Computed values

Formula  Case  Theory  Remark  Result
HF* → F* + H* on F-precovered Ir(211) (14.6 F atoms/nm²)  simulation cell of 1.09 nm² in the surface plane  optB88-vdW//rev-vdW-DF2  the same calculation in rev-vdW-DF2 missed its lab check on clean surfaces' barriers; the layer has a lower arrangement that the search missed; the layer rearranges into a higher form than its reference, and a lower one may exist; only an estimate, as no saddle converged  energy of the transition state relative to the gas-phase reactant 1.34 eV; energy of the transition state less that on the clean surface, both relative to the gas 1.29 eV
unsupported 2-cation-layer HfO2 (001) slab cleaved from the tetragonal P42/nmc phase  indexed to lattice parameters 3.6, 3.6 and 5.2 Å, clean slab with relaxed in-plane lattice vectors, no symmetry breaking allowed, areas of the bulk-truncated slab  r2SCAN+rVV10  not checked against measurements; keeps its phase only while its symmetry is held  spacing between cation layers 1 and 2 (counted from the surface, mean of both faces) 2.389 Å